Relaxed structures from a DFT study of O on Ge's site at the intrinsic stacking fault on (111) in Ge (Fd-3m)

They can include metastable forms, forms that only their symmetry keeps from distorting, and reference structures, such as a clean host or a free molecule. Many lattices were held, and may come from another functional. Learned potentials proposed many of the starting structures, and made any amorphous part.

A periodic cell with the fault and a point defect at one site (191 Ge and 1 O atoms), relaxed in r2SCAN:
192
Lattice="12.0491 -6.9566 0 0 13.9131 0 0 0 26.2725" pbc="T T T"
Ge 12.038 -6.951 2.446
Ge 6.007 -3.468 2.434
Ge 10.032 -3.47 2.449
Ge 8.021 0.004 2.441
Ge 1.998 3.488 2.446
Ge 10.027 3.482 2.446
Ge 4.007 6.964 2.441
Ge 8.021 6.96 2.449
Ge 3.997 0.009 2.451
Ge 12.039 0.021 2.46
Ge 6.002 3.476 2.459
Ge 1.991 10.446 2.45
Ge 8.012 -4.625 3.25
Ge 12.041 -4.631 3.267
Ge 1.991 -1.149 3.281
Ge 6.008 -1.15 3.259
Ge 10.031 -1.148 3.267
Ge 3.989 2.321 3.294
Ge 8.018 2.321 3.265
Ge 12.034 2.344 3.296
Ge 1.999 5.81 3.265
Ge 6.01 5.801 3.267
Ge 10.032 5.801 3.268
Ge 4 9.286 3.259
Ge 7.99 -4.612 5.704
Ge 12.029 -4.626 5.73
Ge 1.979 -1.143 5.749
Ge 5.994 -1.142 5.718
Ge 10.024 -1.14 5.728
Ge 8.006 2.323 5.725
Ge 1.99 5.819 5.725
Ge 6 5.802 5.728
Ge 10.021 5.808 5.731
Ge 3.987 9.292 5.718
Ge 3.965 2.32 5.766
Ge 12.023 2.366 5.769
Ge 9.997 -5.771 6.501
Ge 3.993 -2.305 6.549
Ge 8.005 -2.293 6.529
Ge 12.035 -2.303 6.537
Ge 8.013 4.642 6.538
Ge 5.99 8.129 6.53
Ge 1.951 1.154 6.621
Ge 5.993 1.171 6.552
Ge 10.018 1.18 6.558
Ge 3.988 4.65 6.557
Ge 12.025 4.695 6.63
Ge 1.982 8.139 6.552
Ge 9.914 -5.725 8.941
Ge 7.987 -2.276 8.982
Ge 12.038 -2.302 8.99
Ge 5.978 1.173 9.01
Ge 10.013 1.178 9.016
Ge 8.012 4.635 8.991
Ge 3.986 4.654 9.016
Ge 1.972 8.149 9.01
Ge 5.964 8.133 8.983
Ge 3.983 11.611 9.007
Ge 1.92 1.159 9.112
Ge 12.005 4.722 9.125
Ge 6 -3.464 9.812
Ge 9.999 -3.415 9.782
Ge 7.997 0.029 9.828
Ge 12.026 0.014 9.822
Ge 6 3.491 9.823
Ge 3.973 6.974 9.828
Ge 7.958 6.959 9.781
Ge 3.977 0.006 9.854
Ge 1.983 3.492 9.856
Ge 10.018 3.492 9.86
Ge 1.982 10.465 9.859
Ge 11.828 -6.812 9.967
O 11.466 -6.51 11.765
Ge 10.056 -3.437 12.245
Ge 8.021 6.917 12.243
Ge 4.025 -0.032 12.323
Ge 8.065 0.019 12.299
Ge 1.982 3.33 12.323
Ge 6.043 3.455 12.295
Ge 10.161 3.568 12.327
Ge 0.028 6.949 12.294
Ge 4.016 6.918 12.3
Ge 2.034 10.436 12.326
Ge 6.058 10.414 12.284
Ge 10.104 -5.82 12.829
Ge 8.058 -2.316 13.119
Ge 1.916 0.933 13.135
Ge 6.041 1.145 13.136
Ge 10.096 1.197 13.127
Ge 0.035 4.616 13.11
Ge 4.008 4.567 13.124
Ge 8.072 4.612 13.11
Ge 2.03 8.106 13.137
Ge 6.046 8.094 13.116
Ge 4.071 11.558 13.125
Ge 0.153 11.796 13.133
Ge 10.177 -5.877 15.414
Ge 8.078 -2.352 15.59
Ge 2.066 1.116 15.591
Ge 6.063 1.134 15.603
Ge 10.083 1.147 15.596
Ge 0.025 4.62 15.582
Ge 4.045 4.603 15.594
Ge 8.06 4.621 15.583
Ge 2.048 8.092 15.604
Ge 6.076 8.09 15.587
Ge 0.064 11.553 15.586
Ge 4.065 11.563 15.6
Ge 10.088 -3.559 16.347
Ge 8.126 6.953 16.346
Ge 4.063 -0.035 16.432
Ge 8.077 -0.028 16.415
Ge 2.029 3.45 16.405
Ge 6.059 3.455 16.419
Ge 10.075 3.47 16.408
Ge 0.036 6.936 16.42
Ge 4.061 6.928 16.413
Ge 2.059 10.409 16.435
Ge 6.068 10.407 16.418
Ge 0.068 13.866 16.44
Ge 10.071 -3.521 18.828
Ge 8.084 6.948 18.827
Ge 4.045 -0.024 18.886
Ge 8.062 -0.019 18.873
Ge 2.029 3.455 18.868
Ge 6.052 3.461 18.874
Ge 10.068 3.468 18.869
Ge 0.027 6.938 18.875
Ge 4.047 6.938 18.871
Ge 2.041 10.418 18.888
Ge 6.058 10.413 18.876
Ge 0.02 13.899 18.891
Ge 6.055 -1.18 19.699
Ge 10.068 -1.196 19.67
Ge 0.023 2.304 19.699
Ge 4.04 2.303 19.69
Ge 8.061 2.302 19.692
Ge 2.036 5.778 19.689
Ge 6.069 5.789 19.669
Ge 10.064 5.782 19.699
Ge 0.025 9.26 19.692
Ge 4.048 9.257 19.7
Ge 8.068 9.254 19.683
Ge 2.031 12.739 19.702
Ge 10.057 -1.179 22.139
Ge 6.049 5.791 22.138
Ge 8.052 9.262 22.147
Ge 6.042 -1.172 22.159
Ge 0.012 2.314 22.16
Ge 4.031 2.31 22.152
Ge 8.048 2.308 22.155
Ge 2.025 5.787 22.152
Ge 10.05 5.787 22.16
Ge 0.013 9.265 22.153
Ge 4.035 9.264 22.159
Ge 2.021 12.745 22.16
Ge 10.055 -5.806 22.979
Ge 4.029 -2.327 22.978
Ge 8.05 -2.332 22.972
Ge 10.055 1.143 22.966
Ge 2.021 1.153 22.975
Ge 6.037 1.15 22.974
Ge 0.015 4.633 22.98
Ge 4.037 4.632 22.965
Ge 8.044 4.626 22.981
Ge 2.022 8.108 22.974
Ge 6.044 8.106 22.972
Ge 0.011 11.585 22.975
Ge 10.043 -5.799 25.44
Ge 4.014 -2.318 25.437
Ge 8.037 -2.323 25.434
Ge 2.008 1.161 25.436
Ge 6.024 1.156 25.437
Ge 10.043 1.154 25.431
Ge 0.003 4.643 25.443
Ge 4.022 4.638 25.43
Ge 8.029 4.632 25.443
Ge 12.047 4.636 25.436
Ge 2.01 8.116 25.437
Ge 6.03 8.113 25.434
Ge 6.023 -3.477 26.248
Ge 10.044 -3.478 26.26
Ge 0.001 -0.001 26.257
Ge 4.012 0.002 26.26
Ge 8.033 -0.003 26.253
Ge 2.011 3.481 26.255
Ge 6.019 3.473 26.266
Ge 10.04 3.474 26.256
Ge 0.001 6.965 26.267
Ge 4.019 6.957 26.252
Ge 8.034 6.954 26.261
Ge 2.005 10.437 26.26

A periodic cell with the fault and a point defect at one site (191 Ge and 1 O atoms), relaxed in r2SCAN:
192
Lattice="12.0491 -6.9566 0 0 13.9131 0 0 0 26.2725" pbc="T T T"
Ge 10.055 -3.467 2.443
Ge 0.014 0.008 2.442
Ge 4.031 0.005 2.445
Ge 8.045 0.009 2.437
Ge 2.021 3.488 2.445
Ge 6.046 3.49 2.429
Ge 10.062 3.491 2.447
Ge 4.031 6.962 2.437
Ge 8.055 6.967 2.447
Ge 2.026 10.441 2.442
Ge 6.051 -3.479 2.456
Ge 0.013 6.979 2.456
Ge 4.042 2.333 3.246
Ge 8.065 -4.634 3.291
Ge 2.022 -1.153 3.264
Ge 6.043 -1.154 3.263
Ge 10.054 -1.145 3.261
Ge 0.012 2.327 3.264
Ge 8.054 2.33 3.255
Ge 2.022 5.81 3.263
Ge 6.045 5.809 3.255
Ge 10.063 5.809 3.277
Ge 0.02 9.301 3.291
Ge 4.036 9.279 3.261
Ge 6.053 -1.152 5.724
Ge 2.032 -1.145 5.727
Ge 10.062 -1.135 5.721
Ge 0.024 2.333 5.727
Ge 4.063 2.347 5.699
Ge 8.066 2.339 5.714
Ge 2.028 5.819 5.724
Ge 6.058 5.817 5.714
Ge 10.073 5.816 5.745
Ge 4.047 9.283 5.721
Ge 8.089 -4.635 5.764
Ge 0.03 9.323 5.764
Ge 4.041 -2.312 6.533
Ge 2.058 1.188 6.498
Ge 6.064 1.174 6.525
Ge 10.071 1.185 6.548
Ge 0.018 4.657 6.533
Ge 4.049 4.666 6.525
Ge 8.061 4.655 6.545
Ge 6.061 8.131 6.548
Ge 10.105 -5.801 6.621
Ge 8.066 -2.305 6.553
Ge 2.036 8.138 6.553
Ge 0.028 11.653 6.621
Ge 2.139 1.236 8.937
Ge 4.04 -2.317 8.987
Ge 8.066 -2.299 9.012
Ge 6.089 1.18 8.978
Ge 10.081 1.196 9.007
Ge 0.013 4.659 8.986
Ge 4.064 4.685 8.978
Ge 8.066 4.659 9.003
Ge 2.041 8.137 9.012
Ge 6.075 8.135 9.007
Ge 10.136 -5.797 9.114
Ge 0.046 11.678 9.114
Ge 6.053 -3.461 9.819
Ge 4.096 0.007 9.777
Ge 8.081 0.022 9.824
Ge 2.053 3.546 9.777
Ge 6.052 3.496 9.807
Ge 0.028 6.975 9.819
Ge 4.058 6.99 9.824
Ge 10.069 -3.461 9.851
Ge 10.07 3.514 9.853
Ge 8.077 6.967 9.852
Ge 2.036 10.453 9.851
Ge 0.232 0.136 9.961
O 0.629 0.37 11.762
Ge 4.037 -0.032 12.24
Ge 1.99 3.515 12.24
Ge 10.07 -3.62 12.318
Ge 8.035 -0.036 12.296
Ge 12.024 -0.001 12.292
Ge 5.991 3.461 12.279
Ge 10.013 3.487 12.321
Ge 8.026 6.931 12.321
Ge 3.985 6.98 12.296
Ge 6.01 10.416 12.292
Ge 1.897 10.534 12.319
Ge 1.954 1.13 12.826
Ge 8.046 -2.388 13.122
Ge 12.015 -2.336 13.106
Ge 6.009 1.139 13.112
Ge 10.021 1.153 13.131
Ge 3.99 4.638 13.112
Ge 7.978 4.608 13.121
Ge 11.902 4.835 13.132
Ge 10.136 7.894 13.132
Ge 6.008 8.105 13.131
Ge 1.953 8.164 13.122
Ge 3.983 11.575 13.106
Ge 1.878 1.086 15.41
Ge 8.007 -2.348 15.591
Ge 12.027 -2.331 15.579
Ge 5.977 1.139 15.584
Ge 10.004 1.141 15.598
Ge 3.974 4.609 15.584
Ge 7.987 4.613 15.596
Ge 11.989 4.607 15.586
Ge 1.969 8.11 15.591
Ge 5.989 8.095 15.598
Ge 9.984 8.08 15.587
Ge 3.993 11.583 15.579
Ge 3.929 0.002 16.343
Ge 1.966 3.403 16.343
Ge 10.025 -3.501 16.403
Ge 7.992 -0.022 16.409
Ge 12.017 -0.014 16.415
Ge 5.985 3.457 16.413
Ge 9.994 3.458 16.429
Ge 3.976 6.935 16.409
Ge 7.991 6.928 16.429
Ge 11.986 6.921 16.436
Ge 1.98 10.434 16.403
Ge 5.996 10.416 16.415
Ge 3.967 -0.005 18.823
Ge 1.979 3.439 18.823
Ge 10.022 -3.498 18.865
Ge 8.004 -0.015 18.867
Ge 12.024 -0.015 18.87
Ge 5.992 3.46 18.871
Ge 10.009 3.465 18.883
Ge 3.989 6.94 18.867
Ge 8.005 6.937 18.882
Ge 12.031 6.946 18.888
Ge 1.982 10.428 18.865
Ge 5.998 10.421 18.87
Ge 12.029 -4.649 19.695
Ge 5.983 -1.164 19.664
Ge 10.016 -1.174 19.686
Ge 3.984 2.301 19.678
Ge 8.003 2.304 19.695
Ge 12.027 2.307 19.687
Ge 1.983 5.764 19.664
Ge 5.997 5.78 19.695
Ge 10.021 5.786 19.698
Ge 3.991 9.262 19.686
Ge 8.011 9.263 19.687
Ge 1.988 12.743 19.695
Ge 6.002 -1.163 22.134
Ge 10.026 -1.168 22.149
Ge 3.999 2.308 22.143
Ge 12.037 2.311 22.148
Ge 1.994 5.779 22.134
Ge 4.003 9.266 22.149
Ge 8.02 9.268 22.148
Ge 12.039 -4.641 22.156
Ge 8.016 2.31 22.155
Ge 6.009 5.786 22.155
Ge 10.03 5.79 22.155
Ge 2 12.746 22.156
Ge 8.015 -2.322 22.961
Ge 12.037 -2.322 22.975
Ge 1.997 1.153 22.975
Ge 6.008 1.151 22.968
Ge 10.03 1.154 22.97
Ge 4.002 4.627 22.968
Ge 8.024 4.632 22.973
Ge 12.041 4.631 22.971
Ge 1.997 8.101 22.961
Ge 6.015 8.109 22.97
Ge 10.031 8.112 22.971
Ge 4.008 11.585 22.976
Ge 10.044 -5.794 25.432
Ge 4.023 -2.323 25.439
Ge 8.031 -2.317 25.426
Ge 2.01 1.159 25.436
Ge 6.022 1.158 25.43
Ge 10.042 1.162 25.433
Ge 0 4.644 25.439
Ge 4.015 4.635 25.43
Ge 8.038 4.64 25.433
Ge 2.009 8.112 25.426
Ge 6.028 8.115 25.433
Ge 0.005 11.594 25.432
Ge 8.034 0.002 26.248
Ge 6.03 3.481 26.244
Ge 4.019 6.956 26.248
Ge 6.034 -3.482 26.262
Ge 10.042 -3.474 26.252
Ge 0.003 0.001 26.254
Ge 4.019 -0.002 26.256
Ge 2.009 3.48 26.256
Ge 10.048 3.482 26.256
Ge 0.003 6.966 26.262
Ge 8.04 6.96 26.256
Ge 2.013 10.432 26.252

A periodic cell with the fault and a point defect at one site (191 Ge and 1 O atoms), relaxed in r2SCAN:
192
Lattice="12.0491 -6.9566 0 0 13.9131 0 0 0 26.2725" pbc="T T T"
Ge 5.998 3.463 0.001
Ge 8.01 -0.019 2.441
Ge 12.026 -0.018 2.438
Ge 10.01 3.451 2.419
Ge 3.988 6.946 2.441
Ge 7.993 6.943 2.419
Ge 12.025 6.942 2.438
Ge 5.998 10.424 2.437
Ge 10.023 -3.498 2.452
Ge 3.991 -0.011 2.453
Ge 1.986 3.462 2.453
Ge 5.979 3.452 2.472
Ge 1.982 10.429 2.452
Ge 12.02 2.302 3.25
Ge 10 5.773 3.206
Ge 8.003 9.258 3.249
Ge 12.034 -4.659 3.278
Ge 6.002 -1.175 3.268
Ge 10.019 -1.176 3.264
Ge 3.965 2.289 3.324
Ge 8.002 2.298 3.26
Ge 1.984 5.785 3.268
Ge 5.991 5.781 3.26
Ge 3.991 9.265 3.264
Ge 1.982 12.751 3.278
Ge 9.987 5.766 5.647
Ge 12.03 -4.674 5.745
Ge 5.994 -1.182 5.731
Ge 10.016 -1.187 5.725
Ge 7.993 2.294 5.719
Ge 12.011 2.288 5.708
Ge 1.973 5.782 5.731
Ge 5.983 5.775 5.719
Ge 3.98 9.268 5.725
Ge 7.987 9.257 5.708
Ge 1.968 12.755 5.745
Ge 3.932 2.27 5.816
Ge 8.008 -2.347 6.545
Ge 10.005 1.134 6.538
Ge 7.992 4.614 6.526
Ge 11.99 4.621 6.469
Ge 1.972 8.109 6.545
Ge 5.985 8.097 6.537
Ge 9.997 8.073 6.469
Ge 12.024 -2.347 6.552
Ge 5.984 1.134 6.557
Ge 3.975 4.615 6.557
Ge 3.979 11.586 6.552
Ge 1.906 1.101 6.737
Ge 11.8 4.785 8.902
Ge 10.044 7.826 8.902
Ge 8.073 -2.43 9.001
Ge 12.044 -2.349 9.008
Ge 6.006 1.124 9.01
Ge 10.017 1.137 8.992
Ge 3.976 4.639 9.01
Ge 7.954 4.592 8.985
Ge 5.993 8.107 8.992
Ge 1.932 8.206 9.001
Ge 3.988 11.605 9.008
O 11.385 6.573 9.202
Ge 1.866 1.077 9.281
Ge 10.116 -3.664 9.807
Ge 8.035 -0.069 9.824
Ge 12.027 -0.013 9.822
Ge 5.971 3.447 9.833
Ge 9.953 3.457 9.825
Ge 7.97 6.891 9.824
Ge 3.958 6.993 9.824
Ge 6.003 10.421 9.822
Ge 1.885 10.593 9.807
Ge 3.994 -0.01 9.875
Ge 1.989 3.463 9.875
Ge 0.204 0.118 11.985
Ge 6.047 -3.455 12.295
Ge 10.072 -3.488 12.279
Ge 4.069 0.017 12.34
Ge 8.086 0.017 12.296
Ge 2.049 3.515 12.34
Ge 6.042 3.489 12.306
Ge 10.08 3.526 12.289
Ge 0.031 6.964 12.295
Ge 4.057 6.994 12.296
Ge 8.093 6.966 12.289
Ge 2.016 10.466 12.279
Ge 10.179 -5.823 13.015
Ge 0.047 11.726 13.016
Ge 4.035 -2.308 13.127
Ge 8.069 -2.308 13.106
Ge 6.079 1.168 13.131
Ge 10.092 1.196 13.114
Ge 0.018 4.648 13.127
Ge 4.051 4.681 13.131
Ge 8.056 4.651 13.116
Ge 2.036 8.142 13.106
Ge 6.082 8.142 13.114
Ge 2.062 1.19 13.167
Ge 10.099 -5.8 15.528
Ge 0.027 11.646 15.528
Ge 4.039 -2.312 15.6
Ge 8.063 -2.312 15.584
Ge 2.045 1.181 15.634
Ge 6.057 1.17 15.603
Ge 10.069 1.18 15.59
Ge 8.051 4.648 15.589
Ge 0.017 4.654 15.6
Ge 4.042 4.661 15.603
Ge 2.029 8.138 15.584
Ge 6.056 8.13 15.59
Ge 6.052 -3.465 16.414
Ge 10.066 -3.486 16.396
Ge 0.03 0.018 16.422
Ge 4.051 0.007 16.428
Ge 8.066 0.009 16.415
Ge 2.031 3.505 16.428
Ge 6.046 3.491 16.421
Ge 10.077 3.508 16.388
Ge 0.025 6.974 16.414
Ge 4.04 6.981 16.415
Ge 8.076 6.973 16.388
Ge 2.014 10.46 16.396
Ge 6.041 -3.47 18.871
Ge 10.055 -3.482 18.859
Ge 0.014 0.008 18.88
Ge 4.037 0.005 18.882
Ge 8.052 0.005 18.872
Ge 2.023 3.493 18.882
Ge 6.039 3.486 18.875
Ge 10.062 3.494 18.855
Ge 0.015 6.967 18.872
Ge 4.03 6.971 18.872
Ge 8.057 6.967 18.855
Ge 2.012 10.449 18.859
Ge 8.047 -4.633 19.689
Ge 2.022 -1.152 19.693
Ge 6.045 -1.154 19.698
Ge 10.059 -1.161 19.683
Ge 0.014 2.327 19.692
Ge 4.03 2.327 19.696
Ge 8.052 2.328 19.681
Ge 2.023 5.812 19.698
Ge 6.042 5.809 19.68
Ge 10.053 5.804 19.694
Ge 0.011 9.286 19.689
Ge 4.024 9.291 19.683
Ge 8.034 -4.639 22.149
Ge 10.045 -1.166 22.145
Ge 8.036 2.319 22.144
Ge 6.026 5.8 22.144
Ge -0.001 9.277 22.15
Ge 4.012 9.282 22.145
Ge 2.009 -1.158 22.153
Ge 6.029 -1.16 22.158
Ge 0.001 2.319 22.153
Ge 4.019 2.32 22.154
Ge 2.01 5.802 22.158
Ge 10.038 5.795 22.157
Ge 10.04 -5.798 22.972
Ge 4.016 -2.316 22.975
Ge 8.037 -2.322 22.974
Ge 2.009 1.16 22.973
Ge 6.027 1.161 22.972
Ge 10.041 1.153 22.963
Ge 0.002 4.636 22.975
Ge 4.019 4.639 22.972
Ge 8.026 4.634 22.974
Ge 2.007 8.121 22.974
Ge 6.019 8.119 22.962
Ge -0.001 11.594 22.973
Ge 8.024 -2.33 25.435
Ge 12.039 -2.33 25.437
Ge 10.028 1.144 25.422
Ge 1.997 1.153 25.434
Ge 6.013 1.151 25.435
Ge 4.003 4.631 25.435
Ge 8.008 4.624 25.438
Ge 12.035 4.63 25.433
Ge 1.994 8.114 25.435
Ge 6.004 8.113 25.422
Ge 10.027 8.107 25.433
Ge 4.002 11.591 25.436
Ge 12.036 -0.01 26.25
Ge 10.023 3.461 26.237
Ge 8.009 6.95 26.237
Ge 6.01 10.429 26.249
Ge 10.031 -3.49 26.261
Ge 4.004 -0.005 26.261
Ge 8.02 -0.011 26.253
Ge 1.998 3.47 26.261
Ge 12.037 6.95 26.251
Ge 4.001 6.951 26.252
Ge 1.994 10.432 26.261

A periodic cell with the fault and a point defect at one site (191 Ge and 1 O atoms), relaxed in r2SCAN:
192
Lattice="12.0491 -6.9566 0 0 13.9131 0 0 0 26.2725" pbc="T T T"
Ge 10.076 -3.498 0.029
Ge 6.056 -3.497 2.441
Ge 4.041 -0.016 2.432
Ge 8.063 -0.019 2.441
Ge 6.056 3.461 2.439
Ge 10.073 3.473 2.434
Ge 4.035 6.929 2.434
Ge 2.037 10.414 2.439
Ge 10.105 -3.516 2.508
Ge 0.025 -0.009 2.458
Ge 2.028 3.458 2.458
Ge 0.022 6.947 2.452
Ge 8.05 6.941 2.451
Ge 2.036 -1.176 3.248
Ge 6.05 -1.175 3.25
Ge 4.045 2.302 3.249
Ge 8.074 2.306 3.246
Ge 4.047 9.246 3.245
Ge 8.063 -4.655 3.276
Ge 10.071 -1.178 3.276
Ge 2.027 5.781 3.269
Ge 6.041 5.776 3.27
Ge 10.064 5.788 3.268
Ge 0.027 9.271 3.27
Ge 0.078 2.273 3.382
Ge 8.074 -4.657 5.735
Ge 6.05 -1.176 5.706
Ge 10.076 -1.188 5.736
Ge 4.102 2.313 5.704
Ge 8.106 2.309 5.699
Ge 2.023 5.769 5.729
Ge 6.043 5.764 5.735
Ge 10.071 5.796 5.728
Ge 4.06 9.214 5.697
Ge 0.037 9.273 5.735
Ge 2.054 12.68 5.704
Ge 0.136 2.238 5.897
Ge 8.051 -2.331 6.534
Ge 10.091 1.141 6.544
Ge 6.107 1.157 6.5
Ge 8.065 4.623 6.536
Ge 2.037 8.093 6.535
Ge 6.064 8.081 6.544
Ge 4.058 11.523 6.498
Ge 10.081 -5.809 6.579
Ge 0.028 4.607 6.578
Ge 4.026 4.611 6.563
Ge 0.026 11.599 6.563
Ge 2.257 1.015 6.659
O 2.669 0.779 8.454
Ge 6.064 1.193 8.945
Ge 4.004 11.544 8.943
Ge 10.035 -5.781 9.03
Ge 8.002 -2.302 8.986
Ge 12.028 -2.324 9.029
Ge 10.061 1.202 9
Ge 3.88 4.507 9.02
Ge 8.021 4.652 8.991
Ge 1.992 8.118 8.99
Ge 5.992 8.08 8.999
Ge 0.045 11.779 9.019
Ge 3.984 0.018 9.521
Ge 9.989 -3.452 9.811
Ge 8.034 0.019 9.813
Ge 12.043 0.008 9.836
Ge 0.125 0.275 9.839
Ge 1.832 3.238 9.843
Ge 5.99 3.495 9.8
Ge 10.07 3.56 9.814
Ge 3.96 6.892 9.816
Ge 8.019 6.959 9.834
Ge 6.001 10.421 9.814
Ge 1.974 10.456 9.799
Ge 3.885 0.076 12.108
Ge 11.99 -6.916 12.285
Ge 5.982 -3.452 12.283
Ge 9.995 -3.454 12.288
Ge 7.988 0.021 12.283
Ge 12.014 0.021 12.302
Ge 1.943 3.504 12.289
Ge 6 3.49 12.273
Ge 10.016 3.511 12.284
Ge 3.975 6.96 12.285
Ge 7.995 6.975 12.301
Ge 1.985 10.45 12.273
Ge 3.973 -2.243 13.042
Ge 5.936 1.157 13.043
Ge 9.995 -5.767 13.134
Ge 7.994 -2.298 13.113
Ge 11.998 -2.298 13.133
Ge 1.942 1.193 13.148
Ge 10 1.187 13.111
Ge 3.984 4.638 13.103
Ge 8.001 4.654 13.119
Ge 12.03 4.663 13.103
Ge 1.977 8.134 13.119
Ge 5.979 8.135 13.112
Ge 3.992 -2.283 15.543
Ge 5.982 1.163 15.543
Ge 10.016 -5.777 15.605
Ge 8.009 -2.305 15.589
Ge 12.02 -2.307 15.605
Ge 1.993 1.168 15.612
Ge 10.015 1.176 15.588
Ge 3.992 4.644 15.582
Ge 8.008 4.649 15.592
Ge 12.031 4.656 15.582
Ge 1.986 8.132 15.593
Ge 5.998 8.131 15.589
Ge 12.027 -6.943 16.421
Ge 5.992 -3.457 16.395
Ge 10.015 -3.462 16.43
Ge 4 0.011 16.422
Ge 7.999 0.018 16.395
Ge 12.026 0.017 16.415
Ge 1.986 3.491 16.422
Ge 6 3.478 16.398
Ge 10.023 3.496 16.411
Ge 3.994 6.965 16.41
Ge 8.007 6.969 16.416
Ge 1.997 10.458 16.398
Ge 12.036 -6.95 18.878
Ge 6.007 -3.468 18.861
Ge 10.025 -3.468 18.883
Ge 4.011 0.003 18.88
Ge 8.015 0.01 18.861
Ge 12.036 0.009 18.874
Ge 1.995 3.486 18.878
Ge 6.012 3.477 18.861
Ge 10.031 3.489 18.871
Ge 4.003 6.959 18.87
Ge 8.018 6.963 18.875
Ge 2.003 10.446 18.861
Ge 12.037 -4.63 19.697
Ge 2 -1.152 19.692
Ge 6.02 -1.156 19.699
Ge 10.026 -1.148 19.692
Ge 4.007 2.323 19.692
Ge 8.024 2.326 19.687
Ge 12.044 2.331 19.686
Ge 1.996 5.804 19.697
Ge 6.012 5.797 19.687
Ge 10.029 5.805 19.697
Ge 4.007 9.28 19.687
Ge 8.016 9.283 19.691
Ge 4.017 9.273 22.15
Ge 12.048 -4.637 22.158
Ge 2.012 -1.16 22.153
Ge 6.035 -1.165 22.163
Ge 10.041 -1.157 22.154
Ge 4.018 2.315 22.153
Ge 8.035 2.319 22.15
Ge 2.007 5.795 22.158
Ge 6.023 5.792 22.151
Ge 10.042 5.799 22.158
Ge 0.003 9.279 22.15
Ge 8.03 9.275 22.154
Ge 10.041 -5.796 22.98
Ge 4.022 -2.322 22.972
Ge 8.046 -2.326 22.99
Ge 2.01 1.159 22.974
Ge 6.031 1.157 22.973
Ge 10.046 1.162 22.972
Ge 0 4.637 22.98
Ge 4.017 4.632 22.976
Ge 8.035 4.637 22.973
Ge 2.01 8.115 22.973
Ge 6.026 8.111 22.972
Ge 0.006 11.597 22.975
Ge 10.053 -5.804 25.445
Ge 4.033 -2.33 25.432
Ge 6.042 1.149 25.433
Ge 2.019 1.152 25.434
Ge 10.056 1.155 25.433
Ge 0.011 4.629 25.445
Ge 4.027 4.622 25.437
Ge 8.046 4.631 25.434
Ge 2.02 8.106 25.433
Ge 6.035 8.104 25.433
Ge 0.018 11.592 25.437
Ge 8.063 -2.337 25.457
Ge 4.031 -0.009 26.246
Ge 10.06 3.475 26.249
Ge 4.029 6.941 26.249
Ge 6.044 -3.491 26.254
Ge 0.015 -0.002 26.265
Ge 8.053 -0.011 26.255
Ge 2.018 3.466 26.265
Ge 6.042 3.468 26.253
Ge 8.044 6.948 26.261
Ge 0.013 6.951 26.261
Ge 2.025 10.425 26.252
